DFT results

1. Ba4SbICl4 (space group Cm, No. 8): HSE06 hybrid DFT (remark: doubtful: the cell and its end members may not have kept one structure) enthalpy of mixing ΔH_mix from the C2/m end members Ba4SbI5 and Ba4SbCl5 -6.387 meV atom⁻¹